DFT results

formula	space group	system	method	remark	result
AuIn₂ (C₁) structure at a richness in indium of 0.25	-	-	DFT-PBE	-	spread of the work function 140 meV; mean surface stress 0.628 N/m
Rh3In/Os(0001) at −2% strain, 150 °C, 10000 Pa	-	-	PBE	counted from water less hydrogen	energy of adsorbed O 1.06 eV
SrGaC₃ (strontium gallium carbide)	#166	-	DFT-r2SCAN	-	volume 15.2 Å³ per atom
AlB2-type YB₂	#191	(11-20) slab	DFT-PBE	-	surface energy 2.00 J/m²